Computed values

r2SCAN+rVV10//rev-vdW-DF2 run on the reaction RuH2(PF3)4* → RuH(PF3)4* + H* on Ru(0001) precovered with 5.7 CO per nm², 1.59 nm² cell (remark: the same calculation in rev-vdW-DF2 missed its lab check on clean surfaces' barriers) finished: transition-state level on the energy profile, with the gas-phase reactant as zero = -2.42 eV
RPBE//rev-vdW-DF2 run on chd* → cyclo[CH2CHCHCHCHCH]* + H* on the (110) facet of Mo precovered with 10.7 CO per square nanometre, 1.12 nm² cell, chd: 1,3-cyclohexadiene (remark: any barrier to entering the layer is left out) finished: transition-state level on the energy profile, with the gas-phase reactant as zero = 3.55 eV